Calculated properties

trigonal SrCuO6I in P312, [1-100] axis strained uniaxially by -0.75% / r2SCAN+D4 / net magnetization: 0.2 Bohr magnetons per atom
rhombohedral Zr-Cr-Fe compound Zr2CrFe3 in R-3m / PBEsol+SOC (remark: not the ground state; doubtful: the result may owe much to the strain of another method's geometry) / net magnetization: 0.7 Bohr magnetons per atom